* In_Mo in free-standing monolayer 2H-MoS2: rev-vdW-DF2 (remark: not checked against measurements) formation energy when neutral (from solid In and bcc Mo) 5.48 eV
* C on Se's site in free-standing monolayer 1T-ZrSe2: r²SCAN+rVV10 (remark: depends on the cell's size; a carrier spreads over the cell; a lower bound, as the guest's own compounds aren't counted; not checked against measurements) formation energy when neutral (Zr-rich, with C from graphite) 2.29 eV, formation energy when neutral (Se-rich, with C from graphite) 4.53 eV
* 2H-WSe2 (monolayer, free-standing), defect: OH_Se: DFT-HSE06 (remark: not checked against measurements) formation energy when neutral (from O2 gas, H2 gas and solid Se) 0.13 eV
* Bi on Te's site in free-standing monolayer 2H-MoTe2: rev-vdW-DF2 (remark: a lower bound, as the guest's own compounds aren't counted; not checked against measurements) formation energy when neutral (Mo-rich, with Bi from solid Bi) 1.19 eV, formation energy when neutral (Te-rich, with Bi from solid Bi) 1.45 eV
* N_S defect in freestanding single-layer 2H-WS2 at −2% biaxial strain: r²SCAN+rVV10 (remark: a lower bound, as the guest's own compounds aren't counted; not checked against measurements) formation energy when neutral (W-rich, with N from N2 gas) 0.29 eV, formation energy when neutral (S-rich, with N from N2 gas) 1.54 eV
* B on Se's site in free-standing monolayer 2H-MoSe2: r²SCAN+rVV10 (remark: not checked against measurements) formation energy when neutral (from α-B and solid Se) 3.44 eV
* oxygen atom replacing tin in a free-standing SnO monolayer: r²SCAN+rVV10 (remark: the same atoms are lower as another defect; depends on the cell's size; not checked against measurements) formation energy when neutral (from O2 gas and α-Sn) 3.53 eV, formation energy when neutral (Sn-rich) 6.17 eV, formation energy when neutral (O-rich) 0.90 eV